LiH2N [I-4], at 2 GPa by PBEsol → calculated direct gap Eg,dir 3.696 eV
NbVO5 [Cm], +1.6% equibiaxial strain in (001) by GW (G0W0@PBE) → calculated VBM–CBM gap 3.05 eV
YScNi2Ga10 [Pmmm] by MACE-MPA-0 (machine-learned potential) → heat of formation -0.47 eV/atom
MoRu4 [P-6m2], +1% biaxial strain in the (0001) plane by PET-OMat-S (machine-learned potential) → strain-induced change in total energy 4.383 meV per atom, average of the two in-plane principal stresses (tension taken as positive) 4.933 GPa
PbSnSe2 [Pmm2] by PBE → V/N 29.3 Å3/atom
LiLaPbP2 [Pmmm], -1.5% equibiaxial strain in (001) by PBE → V/N 21.7 Å3/atom
Ti2PBr [P-6m2], -1% equibiaxial strain in (0001) by PET-OMAD-S (machine-learned potential) → V/N 16.1 Å3/atom
rutile GeO2 [P42/mnm] by r²SCAN → elastic modulus C33 578.0 GPa, elastic modulus C44 159.1 GPa, ν (Hill average) 0.252, longitudinal wave speed cL in a polycrystal 8.596 km/s, transverse elastic wave velocity in the polycrystal 4.952 km/s, ΘD (elastic) 777.1 K [observed: C33 599.4 GPa (rutile structure, 298 K), C44 161.5 GPa (rutile structure, 298 K), Poisson's ratio 0.26 (tetragonal), longitudinal speed of sound 8.56 km/s (rutile, 293 K, Hill average of single-crystal elastic constants, ultrasonic pulse), transverse speed of sound 4.85 km/s (rutile, polycrystal), Debye temperature 870 K (tetragonal)]